DFT results

monoclinic Pd2RaBa3O6 (space group C2) / DFT-r2SCAN / mean nearest-neighbour (NN) distance of radium for a coordination number of 7 2.821 Å / mean nearest-neighbour (NN) distance of barium for a coordination number of 7 2.779 Å